First-principles data

- ThAl2 (Fd-3m), Ni substituting for Al, 1 in 16: r²SCAN lattice constant a 7.988 Å, mean distance from the doped site to its 6 nearest neighbours 2.727 Å, change in volume per atom -1.759 %
- La4Y2O9 (P3m1), Ba substituting for La (site 3 of 4), 1 in 12: PBE lattice constant a 3.868 Å, lattice constant c 18.37 Å, mean distance from the doped site to its 4 nearest neighbours 2.547 Å, change in volume per atom 1.183 %
- Mo3FeCo2B3 (Amm2, orthorhombic): MACE-MPA-0 (machine-learned potential) volume 10.2 Å³/atom
- CaSnO3 (Pnma), (001) surface, 5.6 Å film: LDA (remark: doubtful: it includes the strain energy of another functional's geometry) surface energy 1.42 J/m2
- K2LiAgS2 (P-4m2, tetragonal): PBE lattice constant a 4.366 Å, lattice constant c 7.349 Å
- Fe (110) (Im-3m, cubic), 13.6 Å thick film: EAM (force field) surface energy 1.65 J/m2; vs measured: Fe (δ, Im-3m): mean surface energy = 2.08 J/m² (polycrystal)
- NiCuAl2 (110) (P4/mmm, tetragonal), 4.1 Å thick film: PET-OMat-S (machine-learned potential) surface energy 1.28 J/m2
- Pb5S3Te2 (11-20) (R-3m, rhombohedral), 6.5 Å thick film: PBEsol calculated band gap 0.00 eV
- Mg8As4Br3Cl (R-3m): PBE+D3 volume 22.6 Å³/atom
- In2Ga3As5 (R3m), (11-20) surface, 4.1 Å film: r2SCAN+D3(BJ) calculated smallest direct gap 1.992 eV; vs measured: Ga0.6In0.4As (alloy, F-43m): band gap = 0.9 eV (polycrystal, direct, n-type, extrapolated to 0 K, optical absorption)
- θ-Al2O3 (100) (C2/m, monoclinic), 5.8 Å thick film: LDA (remark: doubtful: it includes the strain energy of another functional's geometry) surface energy 0.90 J/m2; vs measured: Al2O3 (phase not stated): mean surface energy = 0.905 J/m² (polycrystal)
- Fe2SeTe (P-6m2, hexagonal), As on the Se site, 1 in every 8 substituted: PBE (remark: doubtful) net spin moment of the cell 35.1 μB
- K4ICl3 (Pm-3m, cubic): PBEsol calculated widest gap near the Fermi level 4.519 eV, calculated gap between filled and empty levels 4.519 eV
- BiSbSTe2 (Cm, monoclinic): PBE+D3 volume 31.2 Å³/atom
- MgHf2N3I (P4/mmm, tetragonal): MACE-MPA-0 (machine-learned potential) volume 15.6 Å³/atom
- RuNiAl2 (110) (P4/mmm, tetragonal), 10.5 Å thick film: PBEsol density of states within about 0.2 eV of the Fermi level 0.566 states/eV per atom
- ScGaAl2O6 (R3, rhombohedral), neutral Al self-interstitial, supercell of 40 atoms: r²SCAN (remark: doubtful) net spin moment of the cell 0.001 μB, largest spin moment on one atom 0.001 μB
- CO2 (P3121), (0001) surface, 4.6 Å film: PBEsol surface energy -0.80 J/m2
- Hg5ZnSe3Te3 (Cm, monoclinic): AM05 (remark: doubtful: it includes the strain energy of another functional's geometry) formation energy -0.25 eV/atom
- cubic ZnS (110), 11.4 Å thick film: PBEsol mean distance to the nearest neighbour 2.280 Å, distance between the film's outermost nuclei 9.773 Å, shortest distance between two atoms 2.247 Å
- SiCO4 (110) (C2221, orthorhombic), 13.3 Å thick film: PBE0@PBE ionization energy 10.44 eV
- K2NiF4 (Fmmm, orthorhombic), neutral H interstitial defect, supercell of 28 atoms: r²SCAN (remark: doubtful) net spin moment of the cell 0.422 μB, largest spin moment on one atom 1.680 μB
- SiSSe (P3m1, trigonal), atomically thin sheet, 1L: r2SCAN+D3(BJ) mean distance to the nearest neighbour 2.369 Å, height between the outermost atoms 2.732 Å, lattice constant a 3.380 Å
- SnSi4C2Ge3 (Cm, monoclinic), neutral Ge self-interstitial, supercell of 30 atoms: AM05 density of states within about 0.4 eV of the Fermi level 0.076 states/eV per atom